According to r²SCAN shifted to the HSE06 gap, Sr2NF (space group R-3m, no. 166) has a zero-frequency electronic refractive index of 2.06, a high-frequency dielectric constant of 4.24, an index of refraction at 589 nm of 2.20, a birefringence in the long-wavelength limit of 0.012, a birefringence at 589 nm of 0.009 and a threshold energy for direct absorption of 1 per micrometer of 2.72 eV. At the r²SCAN+rVV10 shifted to the HSE06 gap level, C4H12O6P2 (space group P-1) shows a zero-frequency electronic refractive index of 1.56, a high-frequency dielectric constant of 2.43, an index of refraction at 589 nm of 1.57, a birefringence in the long-wavelength limit of 0.037, a birefringence at 589 nm of 0.039 and an Abbe value of 77.